First-principles data

Task: estimate the DFT (r2SCAN) result for Al2As3Bi3Ga4 (P3m1, #156) (in the unit cell of Ga4Al2As3Sb3).
Answer: C44 28.72 GPa, isotropic Poisson ratio (VRH) 0.285, longitudinal wave velocity of the polycrystalline aggregate 4.228 km/s, transverse sound velocity vt of the polycrystalline aggregate 2.319 km/s and θD from elastic constants 260.0 K

Q: What does PET-OMAD-S (machine-learned potential) give for Pt2Zn4GaSi (P-6m2)?
A: The C44 is 28.99 GPa, the isotropic Poisson ratio (VRH) is 0.355, the longitudinal wave velocity of the polycrystalline aggregate is 4.283 km/s, the transverse sound velocity vt of the polycrystalline aggregate is 2.029 km/s and the θD from elastic constants is 274.6 K.

Task: estimate the PET-OMAD-S (machine-learned potential) result for GaSiV2 (P6_3/mmc, #194).
Answer: C44 144.8 GPa, isotropic Poisson ratio (VRH) 0.267, longitudinal wave velocity of the polycrystalline aggregate 6.290 km/s, transverse sound velocity vt of the polycrystalline aggregate 3.547 km/s and θD from elastic constants 480.0 K

Q: What does DFT (r2SCAN) give for Al3Fe2Mn (P4/mmm, #123) (remark: doubtful: it relaxed to a cell whose proportions differ from the given one's by over 8%)?
A: The C44 is 43.65 GPa, the highest spin magnetic moment among all atomic sites is 3.362 μB and the M_orb for the most magnetic atomic species is 0.022 μB.

Task: estimate the SevenNet-l3i5 (machine-learned potential) result for Lu2O5Sr3Te (P4/mmm, #123).
Answer: C44 22.10 GPa, isotropic Poisson ratio (VRH) 0.323, longitudinal wave velocity of the polycrystalline aggregate 4.319 km/s, transverse sound velocity vt of the polycrystalline aggregate 2.209 km/s and θD from elastic constants 275.4 K

Q: What does PET-OMat-S (machine-learned potential) give for In4Ga3P3As4 (R3m)?
A: The C44 is 27.46 GPa, the isotropic Poisson ratio (VRH) is 0.268, the theoretical Vickers hardness (Hv, empirical model) is 4.639 GPa, the longitudinal wave velocity of the polycrystalline aggregate is 4.460 km/s, the transverse sound velocity vt of the polycrystalline aggregate is 2.509 km/s and the θD from elastic constants is 281.3 K.

Task: estimate the PET-OMat-S (machine-learned potential) result for Ta8V (I4/mmm, #139).
Answer: C44 35.55 GPa, isotropic Poisson ratio (VRH) 0.410, longitudinal wave velocity of the polycrystalline aggregate 3.879 km/s, transverse sound velocity vt of the polycrystalline aggregate 1.515 km/s and θD from elastic constants 195.9 K

Q: What does MACE-MPA-0 (machine-learned potential) give for Cr3Ge2W3 (R32, #155)?
A: The C44 is 122.6 GPa, the isotropic Poisson ratio (VRH) is 0.310, the longitudinal wave velocity of the polycrystalline aggregate is 5.651 km/s, the transverse sound velocity vt of the polycrystalline aggregate is 2.967 km/s and the θD from elastic constants is 413.3 K.

Q: What does MACE-MPA-0 (machine-learned potential) give for Ag4InMn3 (I4/mmm, #139) (remark: not the ground state)?
A: The C44 is 50.79 GPa, the isotropic Poisson ratio (VRH) is 0.393, the longitudinal wave velocity of the polycrystalline aggregate is 3.434 km/s, the transverse sound velocity vt of the polycrystalline aggregate is 1.440 km/s and the θD from elastic constants is 186.8 K.

Q: What does PET-OMAD-S (machine-learned potential) give for P2SiZr6 (P-62m, #189)?
A: The C44 is 77.29 GPa, the isotropic Poisson ratio (VRH) is 0.282, the longitudinal wave velocity of the polycrystalline aggregate is 5.811 km/s, the transverse sound velocity vt of the polycrystalline aggregate is 3.204 km/s and the θD from elastic constants is 402.2 K.

Q: What does PET-OMat-S (machine-learned potential) give for IrMnNiTi (P4_2/mmc, #131) (in the unit cell of TiMnIrRu)?
A: The C44 is 90.79 GPa, the isotropic Poisson ratio (VRH) is 0.390, the longitudinal wave velocity of the polycrystalline aggregate is 3.830 km/s, the transverse sound velocity vt of the polycrystalline aggregate is 1.628 km/s and the θD from elastic constants is 225.9 K.

Task: estimate the PET-OMAD-S (machine-learned potential) result for Be2P4SiSn (I-4, #82).
Answer: C44 65.21 GPa, isotropic Poisson ratio (VRH) 0.240, longitudinal wave velocity of the polycrystalline aggregate 6.773 km/s, transverse sound velocity vt of the polycrystalline aggregate 3.961 km/s and θD from elastic constants 499.4 K